Computed values

optB88-vdW//rev-vdW-DF2 gives O3* → O2* + O* on Ru(10-15) (remark: not checked against measurements) a ΔEr (each adsorbed species calculated separately) of -3.36 eV. rev-vdW-DF2 predicts that the reaction Mo(C2H5)Cl3* + H* → MoCl3* + C2H6* on the Mo(110) surface (remark: this method puts whole depositions too far uphill; a bond is so stretched that an adsorbate may be little more than its pieces) has a ΔEr (each adsorbed species calculated separately) of 0.99 eV.